Computed values

4Hb-TaSe2 (P63/mmc), germanium incorporated on the selenium sublattice (site 1 of 2), 1 in 24; rVV10; density of states N(E) averaged over approximately EF ± 0.4 eV: 0.575 states/eV per atom
Au6CuInSn8 (P-3m1); BLYP (remark: doubtful); density of states N(E) averaged over approximately EF ± 0.4 eV: 0.354 states/eV per atom
β1-Cu3Al (Fm-3m), silicon incorporated on the aluminum sublattice, 1 in 8; HSE12; density of states N(E) averaged over approximately EF ± 0.4 eV: 0.216 states/eV per atom
Ir2RhGa4 (I4/mmm), neutral antisite gallium on the rhodium sublattice, 28-atom cell; r2SCAN+SOC; density of states N(E) averaged over approximately EF ± 0.4 eV: 0.384 states/eV per atom
Hf2Zr7 (P-62m); GGA-PBEsol; density of states N(E) averaged over approximately EF ± 0.4 eV: 1.128 states/eV per atom
CoAlSi (F-43m), neutral Co-on-Al antisite, 24-atom cell; rev-vdW-DF2; density of states N(E) averaged over approximately EF ± 0.4 eV: 0.596 states/eV per atom
BaAuCu (P-6m2); SCAN+rVV10 (remark: doubtful); density of states N(E) averaged over approximately EF ± 0.4 eV: 0.392 states/eV per atom
Pt4Cu5 (I4/mmm); r²SCAN; density of states N(E) averaged over approximately EF ± 0.4 eV: 0.703 states/eV per atom